LaNi3ZnAl in P2/m was studied in r2SCAN, where its bulk modulus equals 118 GPa.
HfTi3C2S2 in P3m1 was studied in r2SCAN, where its bulk modulus equals 184 GPa.
TiFe5Al4 in P4/mmm was studied in r2SCAN, where its bulk modulus equals 139 GPa.
Within r2SCAN, thiospinel NiFe2S4 is found to have a bulk modulus of 108 GPa.
MgCu2Zn9 in P6/mmm was studied in r2SCAN, where its bulk modulus equals 90 GPa.
Within r2SCAN, SrPt2AlSi in P4/nmm is found to have a bulk modulus of 116 GPa.
SrNiAgGe in P4/nmm was studied in r2SCAN, where its bulk modulus equals 50 GPa.
Within r2SCAN, Ca3Pd3Al8 in C2/m is found to have a bulk modulus of 84 GPa.